First-principles data

formula; symmetry; case; method; remark; smallest tungsten–silicon separation at maximum stress between atoms that were neighbours at zero strain [Å]; largest separation of initially neighbouring tungsten and silicon atoms at the highest stress reached [Å]; min. Si-Si distance at max. stress (neighbors defined at zero strain) [Å]; longest Si–Si bond length at peak stress (bonds as defined in the unstrained crystal) [Å]
WSi2; I4/mmm, No. 139; C11b-type, [001] tensile test with a constant 2 GPa hydrostatic tensile preload, lateral and shear stresses relaxed, stress and strain zeroed at the preload; r2SCAN meta-GGA; past the first instability in r2SCAN; 2.63; 3.14; 2.82; 2.82